DFT results

| compound | space group | system | method | result | lab value |
|---|---|---|---|---|---|
| Ba5Ag2As2S | C2/m | - | r2SCAN+rVV10 | mean atomic volume 37.0 Å³/atom | - |
| Zr3Si2C2 | P63/mmc | - | DFT (r2SCAN) | formation energy from the elements -0.68 eV atom⁻¹ | - |
| MgO | P6_3/mmc | (10-12) surface | DFT (r2SCAN) | work function Φ 4.15 eV | MgO (Fm-3m): work function 4.4 eV |
| Sc3Hf11C13 | P2/m | - | DFT (r2SCAN) | magnetization M 0.00 Bohr magnetons per atom | - |